Computed values

At the RPBE on rescaled r²SCAN geometries level, one H atom captured by the N monovacancy in Ti2AlN (P6_3/mmc, no. 194) (remark: not checked against measurements) shows a log10 of the vacancies per host atom needed to trap half of the H (100 °C) of -13.3, a log10 of the vacancies per host atom needed to trap half of the H (400 °C) of -7.4 and a log10 of the vacancies per host atom needed to trap half of the H (800 °C) of -4.7.

According to RPBE on rescaled r²SCAN geometries, H at a vacancy trap site in Nb (Im-3m, no. 229) (remark: not checked against measurements) has a log10 of the vacancies per host atom needed to trap half of the H (100 °C) of -5.4, a log10 of the vacancies per host atom needed to trap half of the H (400 °C) of -3.2 and a log10 of the vacancies per host atom needed to trap half of the H (800 °C) of -2.2.

At the r²SCAN+rVV10 on rescaled r²SCAN geometries level, one H atom captured by the Ta monovacancy in TaC (Fm-3m, no. 225) (remark: not checked against measurements) shows a log10 of the vacancies per host atom needed to trap half of the H (100 °C) of -25.8, a log10 of the vacancies per host atom needed to trap half of the H (400 °C) of -14.6 and a log10 of the vacancies per host atom needed to trap half of the H (800 °C) of -9.4.

At the RPBE on rescaled r²SCAN geometries level, one H atom captured by the C monovacancy in W2C (P-31m, no. 162) (energetically most favorable C site) (remark: not checked against measurements) shows a log10 of the vacancies per host atom needed to trap half of the H (100 °C) of -6.5, a log10 of the vacancies per host atom needed to trap half of the H (400 °C) of -3.6 and a log10 of the vacancies per host atom needed to trap half of the H (800 °C) of -2.2.

According to r2SCAN, H trapped at a vacancy of Mo in Mo2C (Pbcn) (remark: not checked against measurements) has a log10 of the vacancies per host atom needed to trap half of the H (100 °C) of -4.8, a log10 of the vacancies per host atom needed to trap half of the H (400 °C) of -2.8 and a log10 of the vacancies per host atom needed to trap half of the H (800 °C) of -1.8.

According to r²SCAN+rVV10 on rescaled r²SCAN geometries, H at a vacancy trap site in Ti (P6_3/mmc, no. 194) (remark: not checked against measurements) has a log10 of the vacancies per host atom needed to trap half of the H (100 °C) of -4.4, a log10 of the vacancies per host atom needed to trap half of the H (400 °C) of -2.7 and a log10 of the vacancies per host atom needed to trap half of the H (800 °C) of -1.9.

According to r2SCAN, one H atom captured by the V monovacancy in V2N (P-31m, no. 162) (remark: not checked against measurements) has a log10 of the vacancies per host atom needed to trap half of the H (100 °C) of -3.6, a log10 of the vacancies per host atom needed to trap half of the H (400 °C) of -2.4 and a log10 of the vacancies per host atom needed to trap half of the H (800 °C) of -1.8.

According to RPBE on rescaled r²SCAN geometries, one H atom captured by the Zr monovacancy in ZrN (Fm-3m, no. 225) (remark: not checked against measurements) has a log10 of the vacancies per host atom needed to trap half of the H (100 °C) of -10.5, a log10 of the vacancies per host atom needed to trap half of the H (400 °C) of -6.3 and a log10 of the vacancies per host atom needed to trap half of the H (800 °C) of -4.4.

According to RPBE on rescaled r²SCAN geometries, H trapped at a vacancy of B in TaB2 (P6/mmm) (remark: not checked against measurements; the real crystal is probably full of vacancies, unlike this ideal one) has a log10 of the vacancies per host atom needed to trap half of the H (100 °C) of -21.1, a log10 of the vacancies per host atom needed to trap half of the H (400 °C) of -11.8 and a log10 of the vacancies per host atom needed to trap half of the H (800 °C) of -7.5.

At the r²SCAN+rVV10 on rescaled r²SCAN geometries level, H at a vacancy trap site in Al (Fm-3m, no. 225) (remark: not checked against measurements) shows a log10 of the vacancies per host atom needed to trap half of the H (100 °C) of -6.8, a log10 of the vacancies per host atom needed to trap half of the H (400 °C) of -3.9 and a log10 of the vacancies per host atom needed to trap half of the H (800 °C) of -2.6.

According to PBEsol on rescaled r²SCAN geometries, H trapped at a vacancy of Ru in RuSi (Pm-3m) (remark: not checked against measurements) has a log10 of the vacancies per host atom needed to trap half of the H (100 °C) of -13.6, a log10 of the vacancies per host atom needed to trap half of the H (400 °C) of -7.6 and a log10 of the vacancies per host atom needed to trap half of the H (800 °C) of -4.9.

At the PBEsol on rescaled r²SCAN geometries level, one H atom captured by the C monovacancy in VC (Fm-3m, no. 225) (remark: not checked against measurements; run without spin, though r2SCAN would give the crystal moments) shows a log10 of the vacancies per host atom needed to trap half of the H (100 °C) of -25.7, a log10 of the vacancies per host atom needed to trap half of the H (400 °C) of -14.2 and a log10 of the vacancies per host atom needed to trap half of the H (800 °C) of -8.9.